one HF molecule on free-standing graphene with a divacancy / HSE06-D3(BJ) on r2SCAN+rVV10 geometries (remark: r2SCAN+rVV10 missed its lab check on the few such cases measured; bonds of the sheet break open; one such state, which may not be the lowest) / energy relative to the free gas (dissociated and chemisorbed) -1.26 eV
AlH3 on Al-terminated RuAl(100) / rev-vdW-DF2 (remark: this method missed its lab check on binding energies) / harmonic free energy of adsorption at 10 Pa (200 °C) -1.13 eV / harmonic free energy of adsorption at 10 Pa (300 °C) -0.88 eV / harmonic free energy of adsorption at 10 Pa (400 °C) -0.62 eV
bond-breaking step that turns adsorbed AlCl₂I into adsorbed AlClI plus chlorine adatom on Al/Rh-terminated RhAl(110) / harmonic transition-state theory on RPBE//rev-vdW-DF2 (remark: a pose with a barely broken bond is lower; the saddle has no imaginary mode on a rigid slab) / log10 of the forward rate constant in s⁻¹ (200 °C) 11.8 / log10 of the forward rate constant in s⁻¹ (300 °C) 11.9 / log10 of the forward rate constant in s⁻¹ (400 °C) 11.9 / log10 of the backward rate constant in s⁻¹ (300 °C, per site at unit coverages) 12.1
α-Al2O3 [R-3c], Zr on Al's site, in its lowest form at each charge / r²SCAN (remark: the supercell may bias an open shell's anisotropy; not checked against measurements) / slope of the formation energy with tensile biaxial strain in the (001) plane (charge -1, Fermi level at the valence band top) -508 meV/% / slope of the formation energy with tensile strain under uniaxial stress along [100] (charge -1, Fermi level at the valence band top) -179 meV/%